Simulation summary

PET-OMat-S (machine-learned potential) gives Ga substituting for Zn (5-fold site) in Ca3Cu3Zn8 [C2/m] (1 in 16) an energy of substitution of -0.25 eV.